DFT results

- AgPdF5 in Immm: DFT (r2SCAN) mean Bader basin volume V_Bader of Ag 16.9 Å3, mean Bader basin volume V_Bader of Pd 11.3 Å3, mean Bader basin volume V_Bader of F 15.0 Å3
- K2Mo3O10 in C2/c: DFT (r2SCAN) mean Bader basin volume V_Bader of K 20.1 Å3, mean Bader basin volume V_Bader of Mo 10.0 Å3, mean Bader basin volume V_Bader of O 17.1 Å3
- C7H9NO2S in P1: r2SCAN+rVV10 mean Bader basin volume V_Bader of C 10.7 Å3, mean Bader basin volume V_Bader of H 5.9 Å3, mean Bader basin volume V_Bader of O 16.8 Å3, mean Bader basin volume V_Bader of N 16.9 Å3, mean Bader basin volume V_Bader of S 5.5 Å3
- CoMnAs in P-62m: DFT (r2SCAN) mean Bader basin volume V_Bader of Mn 10.8 Å3, mean Bader basin volume V_Bader of Co 11.7 Å3, mean Bader basin volume V_Bader of As 16.9 Å3
- YNb2N4 in Cmcm: DFT (r2SCAN) mean Bader basin volume V_Bader of Y 12.0 Å3, mean Bader basin volume V_Bader of Nb 10.1 Å3, mean Bader basin volume V_Bader of N 12.5 Å3
- Ga4AgIr3La2 in P-4m2: DFT (r2SCAN) mean Bader basin volume V_Bader of La 21.1 Å3, mean Bader basin volume V_Bader of Ir 25.0 Å3, mean Bader basin volume V_Bader of Ag 19.1 Å3, mean Bader basin volume V_Bader of Ga 14.4 Å3
- CaMg2Pd2Ge2 in R-3m: DFT (r2SCAN) mean Bader basin volume V_Bader of Ca 14.7 Å3, mean Bader basin volume V_Bader of Mg 6.4 Å3, mean Bader basin volume V_Bader of Pd 26.3 Å3, mean Bader basin volume V_Bader of Ge 27.8 Å3
- YAgZn4 in F-43m: DFT (r2SCAN) mean Bader basin volume V_Bader of Y 15.7 Å3, mean Bader basin volume V_Bader of Ag 21.0 Å3, mean Bader basin volume V_Bader of Zn 16.5 Å3
- TlPuO6Se in P1: r2SCAN+U mean Bader basin volume V_Bader of Tl 31.5 Å3, mean Bader basin volume V_Bader of Pu 14.4 Å3, mean Bader basin volume V_Bader of Se 16.2 Å3, mean Bader basin volume V_Bader of O 17.1 Å3
- CeBaI4 in C2/c: r2SCAN+U mean Bader basin volume V_Bader of Ba 29.3 Å3, mean Bader basin volume V_Bader of Ce 24.6 Å3, mean Bader basin volume V_Bader of I 48.6 Å3
- Rb3TlTe4 in Immm: r2SCAN+rVV10 mean Bader basin volume V_Bader of Rb 31.6 Å3, mean Bader basin volume V_Bader of Tl 38.7 Å3, mean Bader basin volume V_Bader of Te 54.1 Å3
- Ca2PtIn8 in P4/mmm: DFT (r2SCAN) mean Bader basin volume V_Bader of Ca 14.3 Å3, mean Bader basin volume V_Bader of Pt 25.6 Å3, mean Bader basin volume V_Bader of In 26.8 Å3
- ordered Nb2Ga0.5Al0.5C in P-6m2: DFT (r2SCAN) mean Bader basin volume V_Bader of Nb 14.2 Å3, mean Bader basin volume V_Bader of Ga 19.1 Å3, mean Bader basin volume V_Bader of Al 18.1 Å3, mean Bader basin volume V_Bader of C 11.0 Å3
- C6H8N10O10 in P-1: r2SCAN+rVV10 mean Bader basin volume V_Bader of C 6.7 Å3, mean Bader basin volume V_Bader of H 2.5 Å3, mean Bader basin volume V_Bader of O 15.0 Å3, mean Bader basin volume V_Bader of N 11.6 Å3
- RbCrVS3 in P21/m: DFT (r2SCAN) mean Bader basin volume V_Bader of Rb 26.4 Å3, mean Bader basin volume V_Bader of Cr 11.1 Å3, mean Bader basin volume V_Bader of V 10.4 Å3, mean Bader basin volume V_Bader of S 26.9 Å3
- AlGa2PtLa in Imm2: DFT (r2SCAN) mean Bader basin volume V_Bader of La 22.2 Å3, mean Bader basin volume V_Bader of Pt 29.6 Å3, mean Bader basin volume V_Bader of Ga 19.0 Å3, mean Bader basin volume V_Bader of Al 10.4 Å3
- Pu2Br2F3 in C2/m: r2SCAN+U mean Bader basin volume V_Bader of Pu 19.6 Å3, mean Bader basin volume V_Bader of Br 31.3 Å3, mean Bader basin volume V_Bader of F 13.0 Å3
- Pt9ScY2 in P4/mmm: DFT (r2SCAN) mean Bader basin volume V_Bader of Y 12.1 Å3, mean Bader basin volume V_Bader of Sc 9.2 Å3, mean Bader basin volume V_Bader of Pt 18.6 Å3
- C10H10N2O in P-1: r2SCAN+rVV10 mean Bader basin volume V_Bader of C 9.4 Å3, mean Bader basin volume V_Bader of H 5.7 Å3, mean Bader basin volume V_Bader of O 17.8 Å3, mean Bader basin volume V_Bader of N 13.6 Å3
- Sn4Cu4Pr3 in Immm: DFT (r2SCAN) mean Bader basin volume V_Bader of Pr 21.7 Å3, mean Bader basin volume V_Bader of Cu 16.9 Å3, mean Bader basin volume V_Bader of Sn 27.8 Å3
- Ta2VCo9 in P4/mmm: DFT (r2SCAN) mean Bader basin volume V_Bader of Ta 12.3 Å3, mean Bader basin volume V_Bader of V 9.0 Å3, mean Bader basin volume V_Bader of Co 11.6 Å3
- C5H11NO2S in P2_1: r2SCAN+rVV10 mean Bader basin volume V_Bader of C 7.8 Å3, mean Bader basin volume V_Bader of H 5.2 Å3, mean Bader basin volume V_Bader of O 17.1 Å3, mean Bader basin volume V_Bader of N 12.9 Å3, mean Bader basin volume V_Bader of S 27.2 Å3
- Cr2AgYO8 in I-4m2: DFT (r2SCAN) mean Bader basin volume V_Bader of Ag 15.7 Å3, mean Bader basin volume V_Bader of Y 12.3 Å3, mean Bader basin volume V_Bader of Cr 7.0 Å3, mean Bader basin volume V_Bader of O 14.8 Å3
- Ta3Zr4 in I4/mmm: DFT (r2SCAN) mean Bader basin volume V_Bader of Zr 19.2 Å3, mean Bader basin volume V_Bader of Ta 23.0 Å3
- CuZrP in I4/mmm: DFT (r2SCAN) mean Bader basin volume V_Bader of Zr 13.8 Å3, mean Bader basin volume V_Bader of Cu 12.0 Å3, mean Bader basin volume V_Bader of P 19.4 Å3
- UBi2Tl2S6 in C2/m: r2SCAN+rVV10 mean Bader basin volume V_Bader of Tl 31.4 Å3, mean Bader basin volume V_Bader of Bi 22.0 Å3, mean Bader basin volume V_Bader of U 19.8 Å3, mean Bader basin volume V_Bader of S 30.4 Å3
- Cm2Rh3Cu in R-3m: DFT (r2SCAN) average Bader volume of Cm 18.7 Å3, mean Bader basin volume V_Bader of Rh 18.2 Å3, mean Bader basin volume V_Bader of Cu 13.1 Å3
- Zn8Au2Hf in Immm: DFT (r2SCAN) mean Bader basin volume V_Bader of Hf 14.3 Å3, mean Bader basin volume V_Bader of Au 22.2 Å3, mean Bader basin volume V_Bader of Zn 14.6 Å3
- C8H24Cl6N2Re in Fm-3m: r2SCAN+rVV10 mean Bader basin volume V_Bader of N 7.3 Å3, mean Bader basin volume V_Bader of H 6.3 Å3, mean Bader basin volume V_Bader of Re 13.4 Å3, mean Bader basin volume V_Bader of C 9.6 Å3, mean Bader basin volume V_Bader of Cl 31.9 Å3
- Sn2CeNaBr8 in P2/m: r2SCAN+U mean Bader basin volume V_Bader of Na 10.1 Å3, mean Bader basin volume V_Bader of Ce 21.4 Å3, mean Bader basin volume V_Bader of Sn 24.1 Å3, mean Bader basin volume V_Bader of Br 42.2 Å3
- ZrMn4Ag3O12 in Im-3: r2SCAN+U mean Bader basin volume V_Bader of Ag 14.5 Å3, mean Bader basin volume V_Bader of Mn 7.0 Å3, mean Bader basin volume V_Bader of Zr 10.5 Å3, mean Bader basin volume V_Bader of O 10.4 Å3
- Al4AuPdSr2 in Amm2: DFT (r2SCAN) mean Bader basin volume V_Bader of Sr 20.6 Å3, mean Bader basin volume V_Bader of Pd 34.4 Å3, mean Bader basin volume V_Bader of Au 37.7 Å3, mean Bader basin volume V_Bader of Al 17.3 Å3